Computed values

PbCdSn2Se4 in P-1
functional: DFT-HSE06
calculated largest spacing between adjacent energy levels near the Fermi level: 0.770 eV
calculated ε(lowest unoccupied) − ε(highest occupied): 0.770 eV

MgSnN2 in I-42d, (110) facet, 6.8 Å film
functional: TPSS
remark: doubtful: it includes the strain energy of another functional's geometry
surface formation energy: 1.67 J/m2

LiPF6 in Fm-3m
functional: DFT-HSE06
calculated band gap: 10.35 eV

ZrSnSe4 in Pmn21
functional: TM
remark: doubtful: it includes the strain energy of another functional's geometry
formation energy from the elements: -0.86 eV per atom

La2Ni3CuAs4 in P-4m2, Pt at the Cu position (Pt_Cu), 1 in 4
functional: r²SCAN+rVV10
electronic density of states near the Fermi level (within about 0.4 eV): 0.395 states/eV per atom

NiO2F in C2221
functional: SevenNet-0 (machine-learned potential)
volume per atom: 11.2 Å³/atom

Sc2InHf2N5 in C2/m, neutral N vacancy (V_N) (next to 3 Hf and 3 In), 30-atom cell
functional: DFT-HSE06
electronic density of states near the Fermi level (within about 0.4 eV): 0.133 states/eV per atom

NiCu6Al in P4/mmm, Ag substituting for Cu (next to 2 Al, 8 Cu and 2 Ni), 1 in 24
functional: SG4
electronic density of states near the Fermi level (within about 0.4 eV): 0.385 states/eV per atom

Mg4Sc3TiRh4Pt4 in P-42m
functional: MS-B86bl
remark: doubtful: it includes the strain energy of another functional's geometry
mixing energy relative to MgScRhPt and MgTiRhPt in the P-42m structure: -3.663 meV per atom

BaHf2O5 in C2/m, Pb at the Ba position (Pb_Ba) (12-fold site), 1 in 6
functional: DFT-r2SCAN
substitution energy E_sub: 4.54 eV

GeCu2O4 in Fddd, Mo at the Ge position (Mo_Ge), 1 in 4
functional: PBEsol+DMFT
maximum long-time d-shell magnetic moment in the paramagnetic phase: 1.514 μB
maximum instantaneous local moment of a d shell: 2.007 μB

SrNiSi2 in R-3m, (10-10) facet, 6.7 Å film
functional: DFT-PBEsol
calculated band gap: 0.00 eV

Ga4B2As5Sb in P3m1, Sn substituting for As (site 4 of 5), 20% Sn
functional: SCAN+rVV10
calculated ε(lowest unoccupied) − ε(highest occupied): 0.000 eV

VSiO3 in C2/c, (001) facet, 9.9 Å film
functional: MACE-MPA-0 (machine-learned potential)
remark: not the ground state
surface formation energy: 1.22 J/m2

YHBrI in R3m, ultrathin sheet, 1 layer
functional: HSEsol
calculated direct gap E_g,dir: 4.372 eV

InAlSe2 in I4/mcm, (100) facet, 4.1 Å film
functional: DFT-HSE06
remark: doubtful: it includes the strain energy of another functional's geometry
surface formation energy: 0.22 J/m2

SrMgZnGe2 in I-4m2, (100) facet, 8.8 Å film
functional: DFT-HSE06
work function φ: 3.25 eV

Ga8Te4Se3S in P1, neutral Te vacancy (V_Te) (site 1 of 4), 32-atom cell
functional: PBE0
calculated largest spacing between adjacent energy levels near the Fermi level: 1.173 eV
calculated ε(lowest unoccupied) − ε(highest occupied): 1.173 eV

ZnInNO in Pca21, (100) surface, 8.8 Å film
functional: HISS
valence band maximum below the vacuum level: 6.33 eV

Ti4WIn3 in P4/mmm, neutral W-on-In antisite defect (W_In) (13-fold site), 32-atom cell
functional: DFT-PBEsol
electronic density of states near the Fermi level (within about 0.4 eV): 0.771 states/eV per atom

HfSnSe2Te2 in C2/m, (100) facet, 12.5 Å film
functional: DFT-r2SCAN
electronic density of states near the Fermi level (within about 0.2 eV): 0.304 states/eV per atom

Ti3Nb3GeSi2 in P-62m
functional: DFT-PBEsol
bulk modulus: 178 GPa

CoPt4Ni3Si8 in Pm, neutral Pt vacancy (site 1 of 4), 32-atom cell, from the pure elements
functional: DFT-PBEsol
formation energy E_f: 2.19 eV

VWMo2Si8 in Cmm2, (010) facet, 3.9 Å film
functional: DFT-HSE06
calculated band gap: 0.00 eV

TiAlO3 in Pnma
functional: SevenNet-0 (machine-learned potential)
formation energy from the elements: -2.85 eV per atom

CdZnS2 in Pna21, (110) facet, 10.3 Å film
functional: DFT-PBEsol
valence band maximum below the vacuum level: 5.91 eV

NbSeSI2 in P-1, sheet, 2 layers
functional: optB88-vdW
hole conductivity effective mass (directional harmonic mean): 1.433 mₑ

Nb4MoCN4 in P3m1, neutral N-on-C antisite defect (N_C), 40-atom cell
functional: DFT-HSE06
electronic density of states near the Fermi level (within about 0.4 eV): 0.072 states/eV per atom

Zr3TiRh4 in P4/mmm, Na at the Zr position (Na_Zr) (12-fold site), 1 in 12
functional: DFT-r2SCAN
electronic density of states near the Fermi level (within about 0.4 eV): 0.875 states/eV per atom

TiSn3S6Se2 in C2, neutral Sn-on-Se antisite defect (Sn_Se), 24-atom cell
functional: r²SCAN+rVV10
calculated ε(lowest unoccupied) − ε(highest occupied): 0.000 eV

Ba2Ag2NiO2Se2 in I4/mmm, Sb at the Se position (Sb_Se), 1 in 8
functional: DFT (LDA)
electronic density of states near the Fermi level (within about 0.4 eV): 0.639 states/eV per atom
degree of spin polarisation around E_F: -47.65 %
total spin magnetic moment of the cell: 4.815 μB
maximum site-projected spin moment: 1.107 μB

Ti2Fe3Sb2 in R3m, As at the Sb position (As_Sb) (13-fold site), 1 in 8
functional: DFT-PBEsol
substitution energy E_sub: -0.47 eV